Computed values

hcp Ru asymmetric 86° GB (8 -9 1 5)/(4 -3 -1 -15) with interstitial C, site no. 71 of 84 in order of increasing energy from a machine-learning potential, 0.97 solutes per nm² by r2SCAN meta-GGA (remark: not checked against measurements) => segregation energy, E<sub>seg</sub> = E(segregated) − E(most stable site in bulk Ru) -0.36 eV